Calculated properties

Calculations on N-site O next to Al-site Si in 2H-AlN (charge +1, spin 1/2, about Cs symmetry, nucleus: Al with 4 N at 1.87 to 1.92 Å, 3.02 Å from the atom with the most spin, mean of 2 alike) with hybrid DFT (HSE06) (remark: this charge is never the stable one; the isotropic part lacks core polarization) yield a smallest-magnitude principal value of the ²⁷Al hyperfine tensor of 28.4 MHz, a principal ²⁷Al hyperfine coupling of second-largest magnitude of 28.5 MHz and an aluminum-27 A-tensor principal value with the largest magnitude of 33.7 MHz.